We ran r2SCAN+rVV10//rev-vdW-DF2 on C₂H₂* + O* -> CHC* + OH* on Rh (211) (remark: the same calculation in rev-vdW-DF2 missed its lab check; the slab's lower magnetic state isn't used) and found that its activation barrier from the separately adsorbed reactants is 1.33 eV.
When P21/c HfO₂ with 12.5% of the cations replaced by Cr, charge-balanced by O vacancies at 3.12% site concentration (zero pressure, one Hf₂₈Cr₄O₆₂ SQS) is calculated with r2SCAN+rVV10, the mean static permittivity (at fixed strain) is 16.5, the lowest principal static permittivity (at fixed strain) is 14.1, the middle principal static permittivity (at fixed strain) is 17.1 and the highest principal static permittivity (at fixed strain) is 18.2.
When As on Mg's site in rutile MgF2 (P42/mnm) is calculated with r2SCAN with HSE06 band edges, the zero phonon line (hole capture at charge 0) is 6.08 eV, the relaxation energy (hole capture at charge 0) is 2.22 eV, the mean phonon energy (hole capture at charge 0) is 46 meV, the lower bound on the Huang Rhys factor (hole capture at charge 0) is 48.3, the classical barrier to nonradiative capture (hole capture at charge 0) is 1.68 eV and the emission width at 300 K (hole capture at charge 0) is 0.89 eV.
We ran RPBE//rev-vdW-DF2 on the reaction BBB* → B2* + B* on Si-terminated NbSi2(10-12) (remark: not checked against measurements; the surface itself rearranges) and found that its reaction energy (each species adsorbed separately) is -0.05 eV.
We ran LAK on r2SCAN geometries on an In atom (bonded to 5 O; 2.71 Å from the defect) at an O vacancy holding two H (charge +2; as one H on metal and a hydroxyl; the missing O was bonded to 2 In, 1 Ga and 1 Zn; nearest metals Ga at 1.7 Å, Zn at 2.2 Å, In at 2.3 Å, In at 2.3 Å and In at 3.7 Å) in amorphous InGaZnO4 (cooled at 270 K/ps) (remark: such values missed their lab check, which had only other elements; a learned potential made the glass) and found that its quadrupole coupling C_Q of ¹¹⁵In is -333 MHz.
We ran RPBE on the Σ31 (651)[-111] symmetric tilt grain boundary in bcc W (remark: the same calculation in r2SCAN missed its lab check) and found that its grain boundary energy is 2.110 J/m².
We ran HSE06 ΔSCF on r2SCAN+rVV10 geometries on an N atom (bonded to 2 C and Hf, and to Zr of the surface; one of 2 alike) of intact adsorbed Hf(NEtMe)4 on bare monoclinic ZrO2(-111) (coverage 0.75 per nm²) (remark: not checked against measurements) and found that its core-level N 1s binding-energy shift (relative to N bonded to 2 C and Hf in gaseous Hf(NEtMe)4) is -0.19 eV.
When a surface Ru atom (bonded to 9 Ru, and to O of the adsorbate; 1.2 Å below the adsorbate-free surface's top heavy atom) beside the adsorbed product of the step MoO2Cl2 → MoO2Cl* + Cl* on O-precovered Ru(0001) (0.25 ML, hcp sites, 2×2) (coverage = 0.99/nm2) is calculated with PBEsol ΔSCF on r2SCAN+rVV10 geometries (remark: its lab check passed, but had no case like this; the product may have lower forms), the core-level Ru 3d5/2 binding energy (from the Fermi level, calibrated to one measured line) is 279.96 eV and the core-level Ru 3d5/2 binding-energy shift (relative to the substrate's own line) is -0.03 eV.
When wurtzite AlN with La on 33.3% of the cation sites (stress-free, one quasi-random Al32La16N48 cell, single domain) is calculated with PBEsol (remark: not checked against measurements), the elastic constant C11 is 188 GPa, the elastic constant C12 is 107 GPa, the elastic constant C13 is 100 GPa, the elastic constant C33 is 225 GPa and the elastic constant C44 is 40 GPa.
When WCl₅ + HN(CH₃)₂ → W(N(CH₃)₂)Cl₄ + HCl (protonolysis, gas phase) is calculated with ωB97X-D3(BJ), the reaction entropy at 298 K and 1 bar is -12.4 J/(mol K) and the zero-point contribution to the reaction enthalpy is -12.2 kJ/mol.
We ran HSE06 on F on O's site in amorphous In-Ga oxide (In:Ga = 3:1) (at an O site originally bonded to In at 2.15 Å, In at 2.16 Å, In at 2.17 Å, In at 2.21 Å, Fermi level at the conduction band minimum, against ½F2 and ½O2) (remark: a learned potential made the glass; not checked against measurements; one site in one model) and found that its formation energy (charge +1) is -0.63 eV.
When ion-pair production in the gas phase (e + ScCl₃(PH₃) → ScCl₂(PH₃)⁺ + Cl⁻ + e) is calculated with ωB97M-V//ωB97X-D3(BJ) (remark: not checked against measurements), the thermochemical threshold energy at 0 K is 7.95 eV.
When an O atom (neighbours Zn at 2.00 Å (which has 4 O), Zn at 2.07 Å (4 O), In at 2.13 Å (3 O), In at 2.22 Å (5 O); 5.96 Å from the defect) at an O vacancy holding one H (charge 0; as H on metal; the missing O was bonded to 4 Zn; nearest metals Zn at 1.7 Å, Zn at 1.8 Å, Zn at 2.3 Å, Zn at 3.2 Å and Zn at 3.4 Å) in amorphous In-Zn oxide (In:Zn = 1:2) is calculated with LAK on r2SCAN geometries (remark: a learned potential made the glass; this form is never the stable one in HSE06), the net s spin on the atom (in its PAW sphere) is 0.006 electrons and the net p spin on the atom (in its PAW sphere) is 0.064 electrons.
When self-trapped holes (peroxide, charge state +2) in amorphous In-Zn-O (In:Zn = 2:1) (on atoms within a few Å of an O site at the top of the valence band, originally bonded to Zn at 1.91 Å, Zn at 2.13 Å, In at 2.14 Å, In at 2.18 Å) is calculated with DD-PBE0 (remark: a learned potential made the glass; not checked against measurements, and a related check on crystals missed; a single hole may be bound too weakly; one site in one model; includes a lasting rearrangement of the glass), the effective correlation energy U is -0.87 eV.
When the reaction NH* + O* → OH* + N* on Ir(111) is calculated with rev-vdW-DF2 (remark: this method missed its lab check), the activation barrier from the separately adsorbed reactants is 1.56 eV.
We ran ωB97M-V without VV10//ωB97X-D3(BJ) on gaseous Ta(NtBu)H2 (name: (tert-butylimido)dihydridotantalum) (remark: not checked against measurements) and found that its mean static electronic polarizability is 16.9 Å³.